Calculated properties

GGA-PBEsol gives the (100) surface of ZrBi (space group P4/nmm) (11.9 Å film) a calculated band gap of 0.00 eV.
HSE gives a (10-10) slab of Au3 Cu1 In2 Sn6 (space group P-3m1) (slab thickness = 3.8 Å) a calculated band gap of 0.00 eV.
HSE predicts that a (3 1 1) slab of radium fluoride (space group Fm-3m) (slab thickness = 9.5 Å) has a calculated band gap of 6.17 eV.
HSE gives MgIr2Zn6 (space group R-3m) a calculated band gap of 0.00 eV.